Calculated properties

According to LDA, Fe_Co in YCo2SiP [I4mm, #107] (substitution level 1/10) has an electronic density of states near the Fermi level (within about 0.4 eV) of 0.687 states/eV per atom, a total spin moment per cell of 0.000 Bohr magnetons and a maximum spin magnetic moment on a single atom of 0.000 Bohr magnetons.

According to HSE06, MgSc2Ni [P4/mmm, #123] has an electronic density of states near the Fermi level (within about 0.4 eV) of 0.544 states/eV per atom.

According to r2SCAN, Ta_Nb in LaNb2Al4 [I4/mmm, #139] (substitution level 1/8) has an electronic density of states near the Fermi level (within about 0.4 eV) of 0.674 states/eV per atom.

According to HSE06, Ru_Pd in B20 PdAl (substitution level 1/16) has an electronic density of states near the Fermi level (within about 0.4 eV) of 0.297 states/eV per atom.

At the vdW-DF3-opt2 level, dizirconium silicide [I4/mcm, #140] shows an electronic density of states near the Fermi level (within about 0.4 eV) of 0.617 states/eV per atom.

At the v2-sregTM level, Ba_Rb in RbO8 [P-1, #2] (16.7% Ba doping) shows an electronic density of states near the Fermi level (within about 0.4 eV) of 0.372 states/eV per atom.

According to PBEsol, MoAsP [P1, #1] has an electronic density of states near the Fermi level (within about 0.4 eV) of 0.217 states/eV per atom and a ΔE_mix vs. Cmc21 MoP2 and Cmc21 MoAs2 of 21.63 meV per atom.

At the HSE06 level, HfZr3Co4Ni4In4 [P-43m, #215] shows an electronic density of states near the Fermi level (within about 0.4 eV) of 0.149 states/eV per atom, a spin polarisation of the electronic states near the Fermi level of 80.02 %, a maximum spin magnetic moment on a single atom of 1.798 Bohr magnetons and a ΔE_mix vs. F-43m HfCoNiIn and F-43m ZrCoNiIn of 0.054 meV per atom.

At the PBEsol level, neutral V_Ga (5-fold site) in YCu2Ga2 [P4/nmm, #129] (supercell of 30 atoms) shows an electronic density of states near the Fermi level (within about 0.4 eV) of 0.515 states/eV per atom.

According to AM05+U, In substituting for Ga in MnGa2SbO8 [Cmmm] (1 in 4) has an electronic density of states near the Fermi level (within about 0.4 eV) of 0.427 states/eV per atom, a spin polarisation of the electronic states near the Fermi level of 49.67 %, a total spin moment per cell of 4.304 Bohr magnetons and a maximum spin magnetic moment on a single atom of 2.991 Bohr magnetons.

According to MS-B86bl, TaSnSe4 [C2/m, #12] (remark: doubtful: the average over energy may be far from the value at the Fermi level itself, and can even change the other way) has an electronic density of states near the Fermi level (within about 0.4 eV) of 0.326 states/eV per atom.

According to WC, Au_Sn in A15 V3Sn (substitution level 1/8) has an electronic density of states near the Fermi level (within about 0.4 eV) of 1.343 states/eV per atom.

According to LDA, Cu_Fe (next to 4 Fe and 8 Pt) in Fe6CoPt2Ni [P4mm, #99] (8.33% Cu doping) has an electronic density of states near the Fermi level (within about 0.4 eV) of 1.068 states/eV per atom, a spin polarisation of the electronic states near the Fermi level of -30.16 %, a total spin moment per cell of 34.25 Bohr magnetons and a maximum spin magnetic moment on a single atom of 2.984 Bohr magnetons.

According to HSEsol, NbNi2Al [P63/mmc, #194] has an electronic density of states near the Fermi level (within about 0.4 eV) of 0.376 states/eV per atom.

At the HSE06 level, Au_Pd in Hf2PdAg3 [P4mm, #99] (substitution level 1/4) shows an electronic density of states near the Fermi level (within about 0.4 eV) of 0.286 states/eV per atom.

According to r2SCAN+SOC, Ta_Sc in Sc2WRh9 [P4/mmm, #123] (substitution level 1/8) has an electronic density of states near the Fermi level (within about 0.4 eV) of 0.796 states/eV per atom.

According to rev-vdW-DF2, Ru9Zn7Sb8 [Fm-3m] has an electronic density of states near the Fermi level (within about 0.4 eV) of 0.654 states/eV per atom.

At the r2SCAN level, Ir2CoZn [Cm, #8] shows an electronic density of states near the Fermi level (within about 0.4 eV) of 0.734 states/eV per atom, a spin polarisation of the electronic states near the Fermi level of -40.60 % and a maximum spin magnetic moment on a single atom of 2.105 Bohr magnetons.

At the r2SCAN level, TiCoAgAl [P4mm, #99] shows an electronic density of states near the Fermi level (within about 0.4 eV) of 0.835 states/eV per atom.

According to r2SCAN, BaMn3O6 [C2/m] (remark: not the ground state) has an electronic density of states near the Fermi level (within about 0.4 eV) of 0.159 states/eV per atom, a spin polarisation of the electronic states near the Fermi level of 99.51 % and a maximum spin magnetic moment on a single atom of 3.349 Bohr magnetons.

According to HSEsol, ZrTiTa2Si8 [C2, #5] has an electronic density of states near the Fermi level (within about 0.4 eV) of 0.333 states/eV per atom.

According to PBEsol, Mg_Ir in IrGe4 [P3121, #152] (substitution level 1/6) has an electronic density of states near the Fermi level (within about 0.4 eV) of 0.303 states/eV per atom.

At the r2SCAN+rVV10 level, ScHf2Co4Si4 [C2/m] shows an electronic density of states near the Fermi level (within about 0.4 eV) of 0.593 states/eV per atom.

According to r2SCAN+SOC, W_Mo in double perovskite Ba2YMoO6 (substitution level 1/4) has an electronic density of states near the Fermi level (within about 0.4 eV) of 0.379 states/eV per atom.